First-principles data

Compound  System  Method  Remark  Vacuum level offset between the modified and unmodified surfaces (modified minus unmodified), referenced to the bulk-like region of the slab [eV]
H-terminated Ge(111) surface, one H atop each top Ge atom, after Cl substitution of 7.2 H nm⁻²  1.25 nm² supercell  RPBE//r2SCAN+rVV10  r2SCAN+rVV10 missed its lab check on level shifts  1.60
GaN(10-10), with one NH2 on each top Ga and one H on each top N, after replacing 6.1 NH2 per nm² by F  0.99 nm² cell  r2SCAN+rVV10  -  2.62
SrO-terminated tetragonal SrTiO<sub>3</sub>(001), hydroxylated and reconstructed, with bridging OH (two Sr each) and lattice OH, plus 1.7 adsorbed HCl per nm²  1.21 nm² supercell  rev-vdW-DF2//r2SCAN+rVV10  a rebuilt layer, which a real surface needn't reach  0.94
originally bare rutile-type GeO<sub>2</sub>(110) slab with 0.9 O nm⁻² removed and 2 F added in place of each  1.07 nm² supercell  HSE06//r2SCAN+rVV10  sensitive to the slab's thickness  0.25
initially clean α-Al<sub>2</sub>O<sub>3</sub>(0001) surface with 5.1 O atoms per nm² each replaced by 2 Br  1.37 nm² supercell  RPBE//r2SCAN+rVV10  a rebuilt layer, which a real surface needn't reach  3.66
reconstructed α-cristobalite SiO<sub>2</sub>(101) bearing NH<sub>2</sub>, after adsorption of 3.7 HCl/nm²  1.63 nm² supercell  rev-vdW-DF2//r2SCAN+rVV10  the surface is metastable, as it has a lower form  1.75